DFT results

| crystal | space group | case | functional | remark | result |
|---|---|---|---|---|---|
| LaSn | Cmcm | axes c < a < b | RPBE + Boltzmann transport with electron-phonon scattering | the same calculation in r2SCAN missed its lab check | electrical resistivity due to phonon scattering at 295 K, current along a 182 μΩ cm; b-axis phonon-limited resistivity at 295 K 78.7 μΩ cm; electrical resistivity due to phonon scattering at 295 K, current along c 32.8 μΩ cm; phonon-limited resistivity 3/Tr(σ) at 295 K 61.6 μΩ cm; electron mean free path λ at 295 K, from the ρλ product and the phonon-limited resistivity 4.11 nm |
| Ta2N | P-3m1 | - | r²SCAN + Boltzmann transport with electron-phonon scattering | this method missed its lab check | electrical resistivity due to phonon scattering at 295 K, current along a 22.4 μΩ cm; electrical resistivity due to phonon scattering at 295 K, current along c 12.7 μΩ cm; phonon-limited resistivity 3/Tr(σ) at 295 K 17.9 μΩ cm; electron mean free path λ at 295 K, from the ρλ product and the phonon-limited resistivity 5.35 nm |
| CrGa4 | Im-3m | - | r²SCAN + Boltzmann transport with electron-phonon scattering | this method missed its lab check | intrinsic (phonon-limited) resistivity ρ at 295 K 22.4 μΩ cm; electron mean free path λ at 295 K, from the ρλ product and the phonon-limited resistivity 48.7 nm |
| Rh2As | Fm-3m | - | PBEsol + Boltzmann transport with electron-phonon scattering | the same calculation in r2SCAN missed its lab check | intrinsic (phonon-limited) resistivity ρ at 295 K 4.34 μΩ cm; electron mean free path λ at 295 K, from the ρλ product and the phonon-limited resistivity 23.6 nm |
| B19 AuCd | - | - | RPBE + Boltzmann transport | the same calculation in r2SCAN missed its lab check | electrical resistivity due to phonon scattering at 295 K, current along a 9.31 μΩ cm; b-axis phonon-limited resistivity at 295 K 11.3 μΩ cm; electrical resistivity due to phonon scattering at 295 K, current along c 11.0 μΩ cm; directionally averaged electron-phonon resistivity at 295 K 10.5 μΩ cm |
| LiNi2Si | Fm-3m | - | PBEsol + Boltzmann transport with electron-phonon scattering | the same calculation in r2SCAN missed its lab check | intrinsic (phonon-limited) resistivity ρ at 295 K 5.92 μΩ cm; electron mean free path λ at 295 K, from the ρλ product and the phonon-limited resistivity 10.6 nm |
| tetragonal W5Si3 | - | - | r²SCAN + Boltzmann transport | this method missed its lab check; the mean free path is too short for Boltzmann transport to be reliable | electrical resistivity due to phonon scattering at 295 K, current along a 44.8 μΩ cm; electrical resistivity due to phonon scattering at 295 K, current along c 54.2 μΩ cm; directionally averaged electron-phonon resistivity at 295 K 47.5 μΩ cm |
| Ni2B | I4/mcm | - | r²SCAN + Boltzmann transport | this method missed its lab check | electrical resistivity due to phonon scattering at 295 K, current along a 9.46 μΩ cm; electrical resistivity due to phonon scattering at 295 K, current along c 6.05 μΩ cm; directionally averaged electron-phonon resistivity at 295 K 7.97 μΩ cm |
| CsCl-type RuAl | - | - | RPBE + Boltzmann transport | the same calculation in r2SCAN missed its lab check | intrinsic (phonon-limited) resistivity ρ at 295 K 7.25 μΩ cm; intrinsic (phonon-limited) resistivity ρ at 373 K 9.37 μΩ cm; intrinsic (phonon-limited) resistivity ρ at 673 K 17.3 μΩ cm |
| LuCoC2 | Amm2 | axes a < b < c | r²SCAN + Boltzmann transport with electron-phonon scattering | this method missed its lab check | electrical resistivity due to phonon scattering at 295 K, current along a 26.6 μΩ cm; b-axis phonon-limited resistivity at 295 K 75.6 μΩ cm; electrical resistivity due to phonon scattering at 295 K, current along c 51.3 μΩ cm; phonon-limited resistivity 3/Tr(σ) at 295 K 42.7 μΩ cm; electron mean free path λ at 295 K, from the ρλ product and the phonon-limited resistivity 4.85 nm |
| γ-TiCu | P4/nmm | - | r²SCAN + Boltzmann transport | this method missed its lab check | electrical resistivity due to phonon scattering at 295 K, current along a 16.3 μΩ cm; electrical resistivity due to phonon scattering at 295 K, current along c 25.6 μΩ cm; directionally averaged electron-phonon resistivity at 295 K 18.6 μΩ cm |
| L12 PdCu3 | Pm-3m | - | RPBE + Boltzmann transport with electron-phonon scattering | the same calculation in r2SCAN missed its lab check | intrinsic (phonon-limited) resistivity ρ at 295 K 3.27 μΩ cm; electron mean free path λ at 295 K, from the ρλ product and the phonon-limited resistivity 26.1 nm |
| TaPd2 | Immm | axes a < b < c | r²SCAN + Boltzmann transport with electron-phonon scattering | this method missed its lab check | electrical resistivity due to phonon scattering at 295 K, current along a 13.3 μΩ cm; b-axis phonon-limited resistivity at 295 K 12.0 μΩ cm; electrical resistivity due to phonon scattering at 295 K, current along c 30.1 μΩ cm; phonon-limited resistivity 3/Tr(σ) at 295 K 15.7 μΩ cm; electron mean free path λ at 295 K, from the ρλ product and the phonon-limited resistivity 6.16 nm |
| YRh2Si2 | I4/mmm | - | RPBE + Boltzmann transport | the same calculation in r2SCAN missed its lab check | electrical resistivity due to phonon scattering at 295 K, current along a 27.5 μΩ cm; electrical resistivity due to phonon scattering at 295 K, current along c 13.2 μΩ cm; directionally averaged electron-phonon resistivity at 295 K 20.2 μΩ cm |
| HfRuSb | F-43m | - | RPBE + Boltzmann transport with electron-phonon scattering | the same calculation in r2SCAN missed its lab check | intrinsic (phonon-limited) resistivity ρ at 295 K 53.3 μΩ cm; electron mean free path λ at 295 K, from the ρλ product and the phonon-limited resistivity 2.02 nm |
| alpha-MoSi2 | I4/mmm | - | RPBE + Boltzmann transport | the same calculation in r2SCAN missed its lab check | electrical resistivity due to phonon scattering at 295 K, current along a 20.1 μΩ cm; electrical resistivity due to phonon scattering at 295 K, current along c 13.4 μΩ cm; directionally averaged electron-phonon resistivity at 295 K 17.2 μΩ cm |
| ZrAu3 | Pmmn | axes a < c < b | r²SCAN + Boltzmann transport with electron-phonon scattering | this method missed its lab check | electrical resistivity due to phonon scattering at 295 K, current along a 32.1 μΩ cm; b-axis phonon-limited resistivity at 295 K 20.0 μΩ cm; electrical resistivity due to phonon scattering at 295 K, current along c 42.5 μΩ cm; phonon-limited resistivity 3/Tr(σ) at 295 K 28.7 μΩ cm; electron mean free path λ at 295 K, from the ρλ product and the phonon-limited resistivity 4.89 nm |
| ZrSi2-type HfSi2 | - | - | r²SCAN + Boltzmann transport | this method missed its lab check | electrical resistivity due to phonon scattering at 295 K, current along a 14.1 μΩ cm; b-axis phonon-limited resistivity at 295 K 35.9 μΩ cm; electrical resistivity due to phonon scattering at 295 K, current along c 11.7 μΩ cm; directionally averaged electron-phonon resistivity at 295 K 16.3 μΩ cm |
| Ti2Rh | I4/mmm | - | r²SCAN + Boltzmann transport | this method missed its lab check | electrical resistivity due to phonon scattering at 295 K, current along a 8.07 μΩ cm; electrical resistivity due to phonon scattering at 295 K, current along c 15.7 μΩ cm; directionally averaged electron-phonon resistivity at 295 K 9.63 μΩ cm |
| Hf2Hg | I4/mmm | - | PBEsol + Boltzmann transport with electron-phonon scattering | the same calculation in r2SCAN missed its lab check; the lattice has imaginary phonons at 295 K in one or more functionals | electrical resistivity due to phonon scattering at 295 K, current along a 56.8 μΩ cm; electrical resistivity due to phonon scattering at 295 K, current along c 68.4 μΩ cm; phonon-limited resistivity 3/Tr(σ) at 295 K 60.2 μΩ cm; electron mean free path λ at 295 K, from the ρλ product and the phonon-limited resistivity 2.07 nm |
| bcc W | - | - | PBEsol + Boltzmann transport with electron-phonon scattering | - | intrinsic (phonon-limited) resistivity ρ at 295 K 5.04 μΩ cm; electron mean free path λ at 295 K, from the ρλ product and the phonon-limited resistivity 15.6 nm |
| Sc3NiC4 | Immm | axes a < b < c | r²SCAN + Boltzmann transport with electron-phonon scattering | this method missed its lab check | electrical resistivity due to phonon scattering at 295 K, current along a 21.3 μΩ cm; b-axis phonon-limited resistivity at 295 K 33.6 μΩ cm; electrical resistivity due to phonon scattering at 295 K, current along c 90.4 μΩ cm; phonon-limited resistivity 3/Tr(σ) at 295 K 34.2 μΩ cm; electron mean free path λ at 295 K, from the ρλ product and the phonon-limited resistivity 7.80 nm |
| WPt2 | Immm | axes a < b < c | PBEsol + Boltzmann transport with electron-phonon scattering | the same calculation in r2SCAN missed its lab check | electrical resistivity due to phonon scattering at 295 K, current along a 7.66 μΩ cm; b-axis phonon-limited resistivity at 295 K 17.3 μΩ cm; electrical resistivity due to phonon scattering at 295 K, current along c 30.6 μΩ cm; phonon-limited resistivity 3/Tr(σ) at 295 K 13.6 μΩ cm; electron mean free path λ at 295 K, from the ρλ product and the phonon-limited resistivity 6.34 nm |
| CsCl-type ScCu | - | - | PBEsol + Boltzmann transport | the same calculation in r2SCAN missed its lab check | intrinsic (phonon-limited) resistivity ρ at 295 K 21.2 μΩ cm; intrinsic (phonon-limited) resistivity ρ at 373 K 27.1 μΩ cm; intrinsic (phonon-limited) resistivity ρ at 673 K 49.3 μΩ cm |
| MgZr2 | R-3m | - | r²SCAN + Boltzmann transport with electron-phonon scattering | this method missed its lab check | electrical resistivity due to phonon scattering at 295 K, current along a 40.0 μΩ cm; electrical resistivity due to phonon scattering at 295 K, current along c 215 μΩ cm; phonon-limited resistivity 3/Tr(σ) at 295 K 54.9 μΩ cm; electron mean free path λ at 295 K, from the ρλ product and the phonon-limited resistivity 3.97 nm |
| RhZn | Pm-3m | - | RPBE + Boltzmann transport with electron-phonon scattering | the same calculation in r2SCAN missed its lab check | intrinsic (phonon-limited) resistivity ρ at 295 K 5.64 μΩ cm; electron mean free path λ at 295 K, from the ρλ product and the phonon-limited resistivity 13.5 nm |
| Li2AgSn | F-43m | - | RPBE + Boltzmann transport with electron-phonon scattering | the same calculation in r2SCAN missed its lab check | intrinsic (phonon-limited) resistivity ρ at 295 K 10.8 μΩ cm; electron mean free path λ at 295 K, from the ρλ product and the phonon-limited resistivity 11.7 nm |
| CsCl-type ScAg | - | - | r²SCAN + Boltzmann transport | this method missed its lab check | intrinsic (phonon-limited) resistivity ρ at 295 K 19.2 μΩ cm; intrinsic (phonon-limited) resistivity ρ at 373 K 24.4 μΩ cm; intrinsic (phonon-limited) resistivity ρ at 673 K 44.2 μΩ cm |
| Zr2Si | I4/mcm | - | PBEsol + Boltzmann transport | the same calculation in r2SCAN missed its lab check | electrical resistivity due to phonon scattering at 295 K, current along a 28.6 μΩ cm; electrical resistivity due to phonon scattering at 295 K, current along c 11.5 μΩ cm; directionally averaged electron-phonon resistivity at 295 K 19.2 μΩ cm |
| Ti2SnC MAX phase | - | - | RPBE + Boltzmann transport | the same calculation in r2SCAN missed its lab check | electrical resistivity due to phonon scattering at 295 K, current along a 12.1 μΩ cm; electrical resistivity due to phonon scattering at 295 K, current along c 31.0 μΩ cm; directionally averaged electron-phonon resistivity at 295 K 15.1 μΩ cm |
| Tl | P63/mmc | - | PBEsol + Boltzmann transport with electron-phonon scattering | - | electrical resistivity due to phonon scattering at 295 K, current along a 17.0 μΩ cm; electrical resistivity due to phonon scattering at 295 K, current along c 11.9 μΩ cm; phonon-limited resistivity 3/Tr(σ) at 295 K 14.9 μΩ cm; electron mean free path λ at 295 K, from the ρλ product and the phonon-limited resistivity 7.10 nm |
| SrAg2Ge2 | I4/mmm | - | RPBE + Boltzmann transport | the same calculation in r2SCAN missed its lab check | electrical resistivity due to phonon scattering at 295 K, current along a 20.3 μΩ cm; electrical resistivity due to phonon scattering at 295 K, current along c 9.47 μΩ cm; directionally averaged electron-phonon resistivity at 295 K 14.7 μΩ cm |